Nd2Ta2O7Cl2 [C2/m]
functional: r2SCAN
density: 7.23 g/cm³
energy above competing phases: -16 meV/atom

PRhSr [P2_13]
functional: r2SCAN
density: 5.79 g/cm³
energy above competing phases: -124 meV/atom
cohesive energy: 4.70 eV/atom
states at Fermi level: 0.22 per eV per atom

RbTe2Y [P6_3/mmc]
functional: r2SCAN+rVV10
density: 4.85 g/cm³
energy above competing phases: -137 meV/atom
cohesive energy: 4.20 eV/atom

O7Pt2Sc2 [Fd-3m]
functional: r2SCAN
density: 8.20 g/cm³
energy above competing phases: -57 meV/atom
cohesive energy: 5.70 eV/atom

CdMg2Te3 [Imm2]
functional: r2SCAN+rVV10
density: 4.46 g/cm³
energy above competing phases: 2 meV/atom
cohesive energy: 2.92 eV/atom

AgCoF5 [C2/c]
functional: r2SCAN+U
density: 4.54 g/cm³
energy above competing phases: 5 meV/atom

STe2Y6 [P2_1/c]
functional: r2SCAN
density: 5.35 g/cm³
energy above competing phases: 42 meV/atom
cohesive energy: 4.75 eV/atom
states at Fermi level: 0.48 per eV per atom

lutetium oxysulphide [P-3m1]
functional: r2SCAN
density: 8.87 g/cm³
energy above competing phases: -96 meV/atom
cohesive energy: 6.87 eV/atom
experiment: density 9.02 g/cm³ (hexagonal)